Calculated properties

WC gives CuAg3Cd2Ge2Te8 [C2, No. 5] (remark: doubtful: it includes the strain energy of another functional's geometry) a mixing enthalpy with respect to I-42m Cu2CdGeTe4 and I-42m Ag2CdGeTe4 of 1.226 meV atom⁻¹.

WC predicts that CuAgCdGeTe4 [C2] (remark: doubtful: it includes the strain energy of another functional's geometry) has a mixing enthalpy with respect to I-42m Cu2CdGeTe4 and I-42m Ag2CdGeTe4 of -2.960 meV atom⁻¹.